| Compound | Symmetry | Method | Remark | E_form [eV atom⁻¹] |
|---|---|---|---|---|
| Li1 Mo1 Zr2 | P4/mmm, #123 | revTPSS | doubtful: it relaxed to a cell whose proportions differ from the given one's by over 8% | 0.1 |
| Ag1 Bi1 Cu1 | I4/mmm, #139 | MS-PBEl | - | 0.1 |
| Ti6CrCo5 | Cmmm | MACE-MPA-0 (machine-learned potential) | - | -0.3 |
| K2CoF6 | Fm-3m | PBEsol | doubtful | -2.3 |
| S2 Sc2 Se1 | R-3m, #166 | r²SCAN+D3(BJ) | - | -2.1 |
| Ag2 Bi1 S4 Sc1 | P2/m, #10 | r2SCAN | - | -0.8 |
| C14H26NiO6 | P-1, #2 | rVV10 | - | -0.4 |
| Cu3 Ni1 Pt2 | Pmmm, #47 | PBEsol | - | -0.1 |
| Hf3 O1 P1 | Cmcm, #63 | r2SCAN | - | -1.7 |
| Mg1 S4 Sn3 | Pm-3m, #221 | LDA | - | -0.7 |
| S6 Sn2 Ti1 | P-31m, #162 | rev-vdW-DF2 | - | -0.8 |
| Al1 Ga1 In1 Te3 | Cm, #8 | vdW-DF3-opt2 | doubtful: it includes the strain energy of another functional's geometry | -0.3 |
| Fe2 Ga2 Hf2 Ir1 Rh1 | P-4m2, #115 | PBEsol | - | -0.6 |
| Pd1 Rh3 | Imm2, #44 | MACE-MPA-0 (machine-learned potential) | - | 0.1 |
| Ta2Sn | I4/mmm | MS-B86bl | - | -0.1 |
| SrAu2Ga2 | Fddd | LDA | doubtful: it includes the strain energy of another functional's geometry | -0.5 |